First-principles data

crystal & symmetry & case & method & remark & enthalpy of formation [eV/atom] \\
\hline
Co1 Ni6 Zr1 & P4/mmm, tetragonal & - & r²SCAN & - & -0.14 \\
WRuCu & I4mm & - & PBEsol & - & 0.19 \\
Pt4 Te1 & P$\bar{4}$2$_1$c, tetragonal & - & PBEsol & - & 0.07 \\
Cs5 Cu1 O2 Te1 & P4/mmm, tetragonal & - & r²SCAN & - & -1.21 \\
C1 Ge6 Pb5 & Pm, monoclinic & - & LDA & doubtful: it includes the strain energy of another functional's geometry & 0.37 \\
Au2 Ca4 Se1 & P2$_1$/m, monoclinic & - & r²SCAN & - & -0.89 \\
Cd1 O6 Te1 Ti1 & P$\bar{3}$1m, trigonal & - & r²SCAN & - & -1.75 \\
Rb3KCu2P2 & Pm & - & AM05 & doubtful: it includes the strain energy of another functional's geometry & -0.24 \\
AlTa2W8 & C2/m & - & rev-vdW-DF2 & doubtful: it includes the strain energy of another functional's geometry & 0.00 \\
Al1 In3 N6 Sc2 & P3m1, trigonal & - & r²SCAN & - & -0.88 \\
Hg3Zn3SSe5 & P3m1 & - & r²SCAN & - & -0.50 \\
Co1 Re1 S4 & Cmmm, orthorhombic & - & PBEsol & - & -0.27 \\
ordered Mg$_{0.5}$Cd$_{0.5}$SnSb$_2$ & I$\bar{4}$, tetragonal & - & PBEsol & - & -0.05 \\
Co2 Cu2 Ni3 & Cm, monoclinic & - & r²SCAN & - & 0.08 \\
Au2 Ba1 S3 Se1 Si1 & P1, triclinic & P1 order with 40% unlike pairs & LDA & doubtful: it includes the strain energy of another functional's geometry & -0.85 \\
O6 Pb2 Pt1 Zn1 & R3, rhombohedral & R3 order with 40% unlike pairs & r²SCAN & doubtful: it includes the strain energy of another functional's geometry & -1.06 \\
N6 Sc1 Ti5 & C2/m, monoclinic & - & WC & doubtful: it includes the strain energy of another functional's geometry & -2.19 \\
O1 Te5 Y4 & C2/m, monoclinic & - & r²SCAN & doubtful: it relaxed to a cell whose proportions differ from the given one's by over 8% & -1.75 \\
Zr5Se8Te2 & P3m1 & - & rMS-RPBEl & doubtful: it includes the strain energy of another functional's geometry & -1.23 \\
Li1 O8 Sb3 & C2/m, monoclinic & - & r²SCAN & - & -1.44 \\
VNb2Cr2N5 & Imm2 & - & HSE06 & doubtful: it includes the strain energy of another functional's geometry & -0.93 \\
Cu2HgSiS4 & Pmn21 & - & LDA & doubtful: it includes the strain energy of another functional's geometry & -0.52 \\
Au1 Ni2 Ti2 & P4/mbm, tetragonal & - & AM05 & doubtful: it includes the strain energy of another functional's geometry & -0.47 \\
Al2 Fe1 Mn1 Pt2 Ti2 & P$\bar{4}$m2, tetragonal & - & PBEsol & - & -0.75 \\
ordered Sr$_{0.5}$Ca$_{0.5}$Bi$_3$ & Cmmm, orthorhombic & Cmmm order & MACE-MPA-0 (machine-learned potential) & - & -0.43 \\
Cd2 Pt1 Y3 & P$\bar{3}$m1, trigonal & - & vdW-DF & - & -0.67 \\
Cr1 N4 Ti1 V2 & Cmmm, orthorhombic & - & PET-OMat-S (machine-learned potential) & - & -1.06 \\
Al1 Cd1 Ga1 S2 Te2 & C2, monoclinic & - & r²SCAN & - & -0.74 \\
Ir1 Ta4 Ti5 & P4/mmm, tetragonal & - & MACE-MPA-0 (machine-learned potential) & - & -0.13 \\
Ti4Pd3Pt & Fmm2 & - & AM05 & doubtful: it includes the strain energy of another functional's geometry & -0.66 \\
ordered Ga$_{0.25}$Al$_{0.75}$P$_{0.75}$Sb$_{0.25}$ & R3m, rhombohedral & - & MACE-MPA-0 (machine-learned potential) & - & -0.42 \\
ordered Cs$_{1.5}$K$_{0.5}$AgAs & Pm, monoclinic & - & PET-MAD-S 1.6+D3(BJ) (machine-learned potential) & - & -0.47 \\